DFT results

an SnS-type monolayer of PbGeS2 (Ge and S above, Pb and S below) (uniform polarization reversal at fixed lattice, s is the path length over all atoms) was studied in r2SCAN+rVV10 (remark: not checked against measurements), where its metal-atom polar displacement along the armchair axis (s = 0.13 Å) equals 0.35 Å, its metal-atom polar displacement along the armchair axis (s = 0.25 Å) equals 0.27 Å, its metal-atom polar displacement along the armchair axis (s = 0.37 Å) equals 0.19 Å, its metal-atom polar displacement along the armchair axis (s = 0.51 Å) equals 0.09 Å, its metal-atom polar displacement along the armchair axis (s = 0.65 Å) equals -0.01 Å and its metal-atom polar displacement along the armchair axis (s = 0.81 Å) equals -0.15 Å.